{"formula": "clean monoclinic HfO2(001) surface", "case": "B atom (bonded to 3 F, and to O of the surface) of intact adsorbed BF3, coverage 0.95 per nm²", "xc": "r²SCAN ΔSCF on r²SCAN+rVV10 geometries", "remark": "not checked against measurements; the surface is metastable, as it has a lower form; partly dissociated, with a bond stretched by over 18%; at best metastable, as a reacted form is lower; a bond of the surface opens", "ΔEB(B 1s) relative to B bound to 3 F in BF3(g) [eV]": -2.80, "initial-state contribution to the B 1s core-level shift relative to B bonded to 3 F in gas-phase BF3 [eV]": -0.32, "B 1s core-level shift minus its initial-state part, relative to B bonded to 3 F in gas-phase BF3 [eV]": -2.48}
{"formula": "2H-aluminum nitride", "case": "Zr-B pair (Zr_Al–B_Al), charge +1, atom: B with 4 N at 1.63 to 1.70 Å, part of the defect", "xc": "PBEsol ΔSCF on r²SCAN geometries", "remark": "such values missed their lab check, which had only other elements", "B 1s core-level binding energy shift relative to substitutional B on the Al site in charge state 0 [eV]": 0.46}
{"formula": "4H-SiC", "sg": "P63mc", "case": "B on C's site next to Cl on C's site, 4H polytype, charge +2, on the C site with 4 Si at 1.88 to 1.90 Å and the C site with 4 Si at 1.89 Å, atom: B with 4 Si at 1.85 to 1.94 Å, part of the defect", "xc": "PBEsol ΔSCF on r²SCAN geometries", "remark": "such values missed their lab check, which had only other elements", "B 1s core-level binding energy shift relative to substitutional B on the Si site in charge state -1 [eV]": -2.24}
{"formula": "h-boron nitride", "case": "vacancy-Be pair (V_N–Be_B), at the measured lattice, charge -2, atom: B with 2 N at 1.51 to 1.58 Å, 1 B at 1.92 Å and 1 Be at 2.10 Å, 1.2 Å from the defect", "xc": "HSE06 ΔSCF on r²SCAN geometries", "remark": "such values missed their lab check, which had only other elements", "binding-energy shift of the B 1s photoemission peak from its position in the defect-free material [eV]": -3.50}